Computed values

## chain-C6(ad) → CCCCC(ad) + C(ad) on ruthenium (0001), chain-C6: a chain of bare carbon atoms
r²SCAN+rVV10//rev-vdW-DF2 results
remark: not checked against measurements
ΔE_rxn (species adsorbed separately): -0.60 eV

## hydrogenated a-Si containing 10 atomic percent hydrogen (represented by H12Si108), reaction Si-H + H2 → Si-H + H2 of one molecule with one Si-H bond, at one 1.49 Å bond picked for a low transition state, with the attacked Si bonded to 2 H and 2 Si, and the leaving H to 1 Si
PBE0-D3(BJ) on r²SCAN+rVV10 geometries results
remark: the same calculation in r2SCAN+rVV10 missed its lab check on reaction energies; a learned potential made the glass; some cells of the glass have a lower form; an exchange, so it measures only a rearrangement of the glass
overall reaction energy from the separated molecule and glass to the reacted glass and gaseous by-product (negative if exothermic): 0.00 eV